Simulation summary

Calculations on monoclinic potassium beryllium fluoride KBe$_{2}$F$_{5}$ in C2 with r2SCAN yield an electronic band gap at the r2SCAN level without SOC of 8.35 eV. With r2SCAN, we obtain for monoclinic CaO$_{14}$P$_{4}$Sn$_{3}$ in P2$_{1}$/c an electronic band gap at the r2SCAN level without SOC of 2.48 eV. Calculations on triclinic Cl$_{8}$H$_{2}$KTa in P$\bar{1}$ with r2SCAN yield an electronic band gap at the r2SCAN level without SOC of 3.21 eV. With r2SCAN, we obtain for tetragonal sodium yttrium zinc fluoride NaYZn$_{2}$F$_{8}$ in I422 an electronic band gap at the r2SCAN level without SOC of 5.36 eV. Calculations on TlBa2NbO6 in I4/m with r2SCAN yield an electronic band gap at the r2SCAN level without SOC of 2.59 eV. With r2SCAN, we obtain for monoclinic AsCsH$_{2}$O$_{3}$S in Cm an electronic band gap at the r2SCAN level without SOC of 4.03 eV. With r2SCAN, we obtain for tetragonal lithium magnesium gallium fluoride LiMgGaF$_{6}$ in P4$_{2}$nm an electronic band gap at the r2SCAN level without SOC of 7.25 eV. With r2SCAN, we obtain for CaMgNiH4 in P213 an electronic band gap at the r2SCAN level without SOC of 2.17 eV. Calculations on cubic lutetium rhodium fluoride LuRhF$_{6}$ in Fm$\bar{3}$m with r2SCAN yield an electronic band gap at the r2SCAN level without SOC of 2.48 eV. Calculations on Ba7Sb4O in C2/m with r2SCAN yield an electronic band gap at the r2SCAN level without SOC of 1.26 eV. With r2SCAN, we obtain for monoclinic lanthanum gallium selenide LaGaSe$_{2}$ in Cm an electronic band gap at the r2SCAN level without SOC of 0.77 eV. Calculations on trigonal cesium potassium sodium antimonide CsKNaSb in P$\bar{3}$m1 with r2SCAN yield an electronic band gap at the r2SCAN level without SOC of 0.91 eV. With r2SCAN, we obtain for orthorhombic cesium lithium zirconium sulfide CsLiZrS$_{3}$ in Cmcm an electronic band gap at the r2SCAN level without SOC of 1.66 eV. Calculations on monoclinic At$_{4}$GeLi$_{2}$ in C2/m with r2SCAN yield an electronic band gap at the r2SCAN level without SOC of 1.75 eV. Calculations on monoclinic AcB$_{2}$O$_{6}$Y in C2/c with r2SCAN yield an electronic band gap at the r2SCAN level without SOC of 5.41 eV. Calculations on tetragonal CuLi$_{5}$O$_{2}$S in P4/mmm with r2SCAN yield an electronic band gap at the r2SCAN level without SOC of 2.63 eV. With r2SCAN, we obtain for triclinic C$_{6}$H$_{10}$Ag$_{2}$I$_{2}$N$_{2}$S$_{2}$ in P$\bar{1}$ an electronic band gap at the r2SCAN level without SOC of 1.27 eV. With r2SCAN, we obtain for rhombohedral mercury tin chloride Hg$_{2}$SnCl$_{2}$ in R$\bar{3}$m an electronic band gap at the r2SCAN level without SOC of 1.27 eV. With r2SCAN, we obtain for trigonal LiO$_{6}$TeV in P$\bar{3}$1c an electronic band gap at the r2SCAN level without SOC of 1.77 eV. Calculations on NaHBrCl in Cm with r2SCAN yield an electronic band gap at the r2SCAN level without SOC of 5.32 eV. With r2SCAN, we obtain for pyrochlore bismuth platinate an electronic band gap at the r2SCAN level without SOC of 1.03 eV. Calculations on orthorhombic cesium zinc aluminum arsenide CsZnAlAs$_{2}$ in Cmme with r2SCAN yield an electronic band gap at the r2SCAN level without SOC of 1.26 eV. With r2SCAN, we obtain for monoclinic B$_{2}$Ba$_{2}$CdO$_{6}$ in C2/m an electronic band gap at the r2SCAN level without SOC of 3.96 eV. Calculations on cubic francium rubidium gallium fluoride Fr$_{2}$RbGaF$_{6}$ in Fm$\bar{3}$m with r2SCAN yield an electronic band gap at the r2SCAN level without SOC of 6.81 eV.